{"compound": "c-Si", "system": "pair made of the vacancy and substitutional Te, charge -1, spin 1/2, about Cs symmetry, nucleus: Si with 4 Si at 2.36 to 2.41 Å, 2.41 Å from the atom with the most spin, mean of 2 alike", "method": "hybrid DFT (HSE06)", "N↑ − N↓ in the atom's Voronoi cell [electrons]": 0.056, "spin-up minus spin-down s occupation in the atom's PAW sphere [electrons]": 0.005, "net p-electron spin within the atom's projector augmented-wave sphere [electrons]": 0.015, "N_d↑ − N_d↓ in the atom's PAW sphere [electrons]": 0.003}
{"compound": "3C-SiC", "system": "pair made of a Si vacancy and an O-for-C substitution, 3C polytype, charge -1, spin 1/2, about Cs symmetry, nucleus: Si with 4 C at 1.83 to 1.91 Å, 1.83 Å from the atom with the most spin, mean of 2 alike", "method": "PBEsol on HSE06 geometries", "remark": "not a gapped ground state in this method", "N↑ − N↓ in the atom's Voronoi cell [electrons]": 0.012}
{"compound": "β-Si3N4", "system": "pair made of an O-for-N substitution and a Mg-for-Si substitution, charge 0, spin 1/2, on the N site with 3 Si at a mean 1.74 Å, about C1 symmetry, nucleus: Si with 4 N at 1.72 to 1.74 Å, 1.74 Å from the atom with the most spin, the higher in isotropic coupling's size of 2 such", "method": "r2SCAN on HSE06 geometries", "N↑ − N↓ in the atom's Voronoi cell [electrons]": -0.001}
{"compound": "alpha-quartz SiO2", "system": "pair made of a P-for-Si substitution and a C-for-Si substitution, charge 0, spin 1/2, about C1 symmetry, nucleus: C with 3 O at 1.35 to 1.37 Å, part of the defect and with the most spin", "method": "r2SCAN on HSE06 geometries", "remark": "this charge is never the stable one", "N↑ − N↓ in the atom's Voronoi cell [electrons]": 0.664}
{"compound": "hexagonal La2O3", "system": "O vacancy, charge +1, spin 1/2, on the O site with 6 La at a mean 2.73 Å, about D3d symmetry, nucleus: La with 6 O at 2.30 to 2.72 Å, with the most spin, mean of 6 alike", "method": "r2SCAN on HSE06 geometries", "N↑ − N↓ in the atom's Voronoi cell [electrons]": 0.121}
{"compound": "monoclinic HfO2", "space_group": "P21/c", "system": "pair made of an O vacancy and an Al-for-Hf substitution, charge +2, spin 1/2, on the O site with 3 Hf at a mean 2.08 Å, about C1 symmetry, nucleus: Hf with 7 O at 2.03 to 2.25 Å, 4.69 Å from the atom with the most spin", "method": "DD-PBE0 on HSE06 geometries", "N↑ − N↓ in the atom's Voronoi cell [electrons]": 0.002}
{"compound": "Si2N2O", "space_group": "Cmc21", "system": "Fe on Si's site, charge -2, spin 2, about C1 symmetry, nucleus: Si with 1 O at 1.56 Å and 3 N at 1.74 to 1.75 Å, 3.13 Å from the atom with the most spin", "method": "r2SCAN on HSE06 geometries", "N↑ − N↓ in the atom's Voronoi cell [electrons]": 0.012}
{"compound": "zinc-blende Si0.5Ge0.5", "system": "pair made of a Si vacancy and a B-for-Si substitution, an ordered alloy, charge 0, spin 1/2, about Cs symmetry, nucleus: Ge with 4 Si at 2.40 to 2.41 Å, 4.0 Å from the atom with the most spin, mean of 2 alike", "method": "r2SCAN on HSE06 geometries", "N↑ − N↓ in the atom's Voronoi cell [electrons]": 0.034}